Calculated properties

optB86b-vdW on r²SCAN geometries gives Nb_{Ti} in Al3Ti [I4/mmm, tetragonal] (remark: not checked against measurements) a Nb impurity formation energy, referenced to bulk Nb and bulk Ti of -0.08 eV.

r²SCAN+rVV10 gives a surface O atom (bonded to 3 Hf; 3.3 Å below the adsorbate-free surface's top heavy atom; one of 2 alike) beside intact adsorbed Zr(NMe2)4 on fluorinated monoclinic HfO2(-111) with a surface F density of 18.3 × 10¹⁴ cm⁻² (adsorption density 0.76 nm⁻²) (remark: the surface is metastable, as it has a lower form; a bond of the surface opens) an O-Hf bond length (min) of 2.04 Å and a maximum O–Hf bond length of 2.15 Å.

DD-r²SCAN + one-dimensional multiphonon theory with HSE06 coupling predicts that the Ca_{Al}-Va_{Al} complex in 2H-AlN (total magnetization (μB): 1 for q = -1, 2 for q = -2, metastable minimum for q = -2) (remark: the pair isn't bound at some charges; such values missed their lab check badly, and real capture can be far faster) has an electron capture cross-section σn at 300 K via direct multiphonon emission, defect charge q = -1 before capture of 2.9e-17 cm².

transition-state theory with Eckart tunneling on PBE0-D3(BJ)//ωB97X-D3(BJ) predicts that the gas-phase silylation Ti(CH3CH(CH3)O)4 + Si2H6 → Ti(CH3CH(CH3)O)3(SiH3) + SiH3OCH(CH3)2 (remark: not checked against measurements) has a decadic logarithm of the reaction rate constant in cm³ per molecule per second at 100 °C in the high-pressure limit of -29.3, a decadic logarithm of the reaction rate constant in cm³ per molecule per second at 200 °C in the high-pressure limit of -26.5, a decadic logarithm of the reaction rate constant in cm³ per molecule per second at 300 °C in the high-pressure limit of -24.6 and a decadic logarithm of the reaction rate constant in cm³ per molecule per second at 400 °C in the high-pressure limit of -23.3.

DFT-r2SCAN gives Zn_{Ga} in monoclinic Ga2O3 (Ga site in a shell of 4 O, mean radius 1.84 Å, charge states +1 and 0 with net moments of 2 μB and 1 μB respectively, the 0 state being metastable) (remark: one charge would lose its carrier to a band; such energies were too low in their lab check) a vertical transition energy for radiative electron capture, initial charge state +1 of 2.29 eV.

DFT-r2SCAN predicts that an O atom (bonded to 3 In and 1 Zn; 2.72 Å from the defect) at an O vacancy (charge 0; the missing O was bonded to 3 In and 1 Zn; nearest metals In at 2.2 Å, In at 2.3 Å, Zn at 2.4 Å, Zn at 3.2 Å and Zn at 3.2 Å) in amorphous 2:1:3 indium-gallium-zinc oxide (remark: not checked against measurements; a learned potential made the glass; it may ionize in a larger cell; includes a lasting rearrangement of the glass; with the core hole its sign may differ) has a ΔEB(O 1s, initial state) with respect to the pristine-film O average of -0.01 eV and an initial-state chemical shift of the O 1s XPS binding energy from the same atom's defect-free value of -0.02 eV.

ωB97X-D3(BJ) predicts that the transition state of the gas-phase abstraction Co(Me-amd)2 + H → Co(CH3NC(CH3)NCH2)(Me-amd) + H2 (triplet path; Me-amd: N,N'-dimethylacetamidinate) (remark: spin-contaminated) has a d(C–H) of the breaking bond of 1.39 Å, a Mayer bond order of the breaking C–H bond of 0.41, an incipient H–H bond length of 1.10 Å and a MBO of the forming H–H bond of 0.34.

ωB97M-V//ωB97X-D3(BJ) predicts that the gas-phase ligand exchange AlH(CH3)2 + Al(N(CH3)2)3 → AlH(N(CH3)2)(CH3) + Al(N(CH3)2)2(CH3) (remark: not checked against measurements) has a ΔH_rxn at 298 K of -19.4 kJ/mol, a Gibbs free energy of reaction at 100 °C and 1 bar of -23.7 kJ/mol, a Gibbs free energy of reaction at 200 °C and 1 bar of -25.2 kJ/mol, a Gibbs free energy of reaction at 300 °C and 1 bar of -26.8 kJ/mol and a Gibbs free energy of reaction at 400 °C and 1 bar of -28.4 kJ/mol.

HSE06-D3(BJ)//r²SCAN+rVV10 gives the reaction Si2H6(g) → SiH3* + SiH3* (dissociative adsorption; SiH3 goes to the In atom and SiH3 to the As atom) at two bonded surface atoms (bare In and bare As) on clean InAs(110) (1.57 nm² cell) (remark: not checked against measurements) a reactant adsorption energy (negative if bound) of -0.77 eV and a reaction energy ΔE, separated reactants → product of -1.19 eV.

TASK predicts that interstitial H near the Al2O3/Si(001) interface (0.2 Å into the amorphous Al2O3 from interface 1, the upper (001) face of Si against Al2O3, bonded to 1 O at charge +1, bonded to 1 Si at charge -1) (remark: one site in one model; a metastable level in HSE06; its rebonding leaves an atom further out short of a bond; the same calculation in HSE06 missed its lab check) has a thermodynamic transition level ε(0/-1) relative to the Si valence band maximum of 0.26 eV.

r²SCAN with a full core hole predicts that an O atom (neighbours Ga at 1.82 Å (which has 4 O), Ga at 1.88 Å (4 O), Zn at 2.03 Å (5 O); 3.13 Å from the defect) at an O vacancy (charge 0; the missing O was bonded to 2 Ga and 1 Zn; nearest metals Ga at 1.6 Å, Ga at 1.9 Å, Zn at 2.6 Å, Ga at 3.0 Å and Ga at 3.1 Å) in amorphous In-Ga-Zn oxide (In:Ga:Zn = 1:2:1) (remark: such values missed their lab check; a learned potential made the glass) has an E_onset(with defect) − E_onset(without defect) for the same atom's O K-edge absorption of -0.34 eV and a centre-of-gravity shift of the O K-edge absorption spectrum with respect to the same atom in the defect-free cell of 0.15 eV.

DFT-r2SCAN gives P migration by the interstitial mechanism in MoSi2 [I4/mmm] (on the way P takes a site of Si and pushes that atom out, at the highest saddle for diffusion in three dimensions, P next to 2 Si and 4 Mo, host Si displaced off the lattice sites) a net Bader charge of phosphorus of -1.52 e and a phosphorus atomic volume V from Bader partitioning of 15.7 Å3.

DFT-PBEsol gives H migration along the hcp Ru (11-21)[1-100] symmetric tilt GB (remark: the same calculation in r2SCAN missed its lab check) a hydrogen interstitial migration energy in the [1-100] direction of 0.55 eV and a hydrogen interstitial migration energy in the [11-2-6] direction of 0.55 eV.

DFT-r2SCAN gives Ir migration by the vacancy mechanism in VN [P-6m2] (on V's site, paired with a vacancy of V) a Bader charge of Ir in the lowest-energy configuration of 0.73 e, an Ir magnetic moment in the lowest-energy configuration of 0.03 μ_B, a ground-state relaxation volume of 1.4 Å3 and a d_min(Ir-N) in the lowest-energy configuration of 2.04 Å.

r²SCAN+rVV10 gives an unsupported 8-cation-layer slab model of the (01-12) surface of α-Al2O3 (corundum, R-3c) (hkl in the 4.8 × 4.8 × 13.0 Å cell setting, O → 2 Cl substitution at a coverage of 1 per 24 Å² on each surface) (remark: not checked against measurements) an effective coordination number (ECoN) of cation layer 1, counted from the surface (average of the two surfaces) of 4.8, an effective coordination number (ECoN) of cation layer 2, counted from the surface (average of the two surfaces) of 4.8, an effective coordination number (ECoN) of cation layer 3, counted from the surface (average of the two surfaces) of 5.7 and an effective coordination number (ECoN) of cation layer 4, counted from the surface (average of the two surfaces) of 5.8.

DFT-r2SCAN gives an O atom (bonded to 3 In and 1 Zn; 3.25 Å from the defect) at an O vacancy with one H 3.9 Å away (charge -1; as H on metal; the missing O was bonded to 2 In and 1 Zn; the metals nearest to the vacant site are Ga at 1.1 Å, Zn at 1.8 Å, Zn at 2.0 Å, In at 3.3 Å and Zn at 3.4 Å) in amorphous 3:1:1 indium-gallium-zinc oxide (remark: not checked against measurements; a learned potential made the glass; it may ionize in a larger cell; metals trap two of the electrons, and in HSE06 such forms are almost never as stable as charge +1; without the cell's charged background, about 0.2 eV higher per unit of positive charge; with the core hole its sign may differ) a ΔEB(O 1s, initial state) with respect to the pristine-film O average of 0.41 eV and an initial-state chemical shift of the O 1s XPS binding energy from the same atom's defect-free value of 0.04 eV.

DFT-r2SCAN predicts that O-deficient site (V_O) with added H close to the a-HfO2/a-In2O3 interface (0.0 Å into the a-HfO2 from interface 1) (remark: one site in one model; the passivant doesn't stay bonded at the defect; the defect moves or rebonds away from this site; its depth differs with its charge; this method missed its lab check) has a harmonic-approximation O-H stretch wavenumber ν̃ at q = +3 of 3624 1/cm, an anharmonic ν(O-H), q = +3 of 3430 1/cm, a harmonic O–²H stretching frequency, charge state +3 of 2638 1/cm and an anharmonic O–D stretching-mode wavenumber (q = +3) of 2535 1/cm.

rev-vdW-DF2 predicts that COOH* on Br-precovered Mo(321), 6.3 Br nm⁻² (1.11 nm² surface supercell) has a net charge of the adsorbed species by Bader analysis of -0.80 e, a change in surface work function after adsorption of 0.14 eV and a wavenumber of the stiffest harmonic adsorbate mode of 3362 1/cm.

optB86b-vdW on r²SCAN geometries predicts that Rh hopping between interstitial positions in Ta2N [P-31m, trigonal] (remark: not checked against measurements; a lower, disordered structure isn't counted) has a migration barrier within the (001) plane of 1.26 eV, a barrier to long-range 3D migration of 2.40 eV and a solution energy at the highest saddle point, relative to bulk Rh of 6.65 eV.

DFT-HSE06 predicts that HfO2, tetragonal, S.G. P42/nmc, cation sites 6.25% Sc and 6.25% P (σ = 0, single SQS configuration, Hf28Sc2P2O64) (remark: not checked against measurements; the tetragonal cell is distorted, and is tetragonal only on average) has a shortest axis of the pseudocubic unit cell of 5.058 Å, a middle pseudocubic lattice parameter of 5.083 Å and a longest pseudocubic lattice parameter of 5.178 Å.

r²SCAN ΔSCF on r²SCAN+rVV10 geometries gives an S atom (bonded to H and C, and to Zn of the surface; donating an H bond to O) of intact adsorbed EtSH on (0001)-oriented wurtzite-phase ZnO, surface-hydroxylated to 5.6 bridging OH groups/nm² (adsorption density 0.92 nm⁻²) (remark: not checked against measurements; the slab has an unscreened polarization field; at best metastable, as a reacted form is lower; a bond of the surface opens) a S 2p3/2 XPS chemical shift with respect to gaseous ethanethiol (S bonded to H and C) of -1.85 eV, an initial-state part of the S 2p3/2 shift (relative to S bonded to H and C in gaseous EtSH) of -0.02 eV and a final-state (screening) part of the S 2p3/2 shift (relative to S bonded to H and C in gaseous EtSH) of -1.83 eV.

RPBE on rescaled rev-vdW-DF2 geometries gives subsurface interstitial O under the Si/Ti-terminated C54-TiSi2(131) surface (axes a < b < c, the most weakly bound atom of an adsorbed layer of 5.4 O atoms/nm² (4 per cell), with the others left on the surface, most stable site 2.15 to 4.3 Å deep) (remark: the same calculation in rev-vdW-DF2 missed its lab check on pure metals) an E − E(O on surface) of 2.78 eV.

PBEsol ΔSCF on r²SCAN+rVV10 geometries gives a Cl atom (in a molecule with no bond to the surface; bonded to 3 F) of intact adsorbed ClF3 on OH/H-terminated Si(100)-(2×1) (one of each per dimer, all OH on the same side of the dimer row) (adsorption density 0.85 nm⁻²) (remark: not checked against measurements; the surface is metastable, as it has a lower form; at best metastable, as a reacted form is lower; less sure, as electrons probably drifted into a level that the hole pulls down; a charge-transfer final state, so the main line may lie higher; functionals disagree widely) a Cl 2p3/2 core-level shift with respect to Cl bound to 3 F atoms in gaseous ClF3 of -5.68 eV.

transition-state theory on r²SCAN+rVV10 gives an isolated Cu atom adsorbed at the B-type ledge of Ag(111) (triangular microfacet geometry) (remark: this method missed its lab check on barriers) a rate constant k(25 °C) per path for hops along the step's lower edge of 1.2e+07 s⁻¹, a rate constant k(100 °C) per path for hops along the step's lower edge of 1.4e+08 s⁻¹, a rate constant k(250 °C) per path for hops along the step's lower edge of 2.2e+09 s⁻¹ and a rate constant k(400 °C) per path for hops along the step's lower edge of 1e+10 s⁻¹.